Calculated properties

compound, space group, case, functional, result
aluminum (Al), "Fm-3m, no. 225", "foreign Si atom on the (111) crystal face, unreconstructed vicinal (332) surface, close-packed B-type steps (triangular microfacet), terrace width 13.1 Å, Si adatom in an fcc hollow site on the terrace, one per 8.5 Å of step length", DFT-PBEsol, height relative to the unrelaxed terrace 1.86 Å; minimum Si-Al distance 2.48 Å
copper (Cu), "Fm-3m, no. 225", "P adatom on the (111) surface, P adsorbed in the fcc site at the terrace center, coordinated to 3 terrace Cu atoms, on unreconstructed stepped (557) with 12.4 Å terraces and close-packed, square-microfacet A steps, one P every 7.6 Å along the step direction", DFT-PBEsol, height relative to the unrelaxed terrace 1.57 Å; minimum P-Cu distance 2.20 Å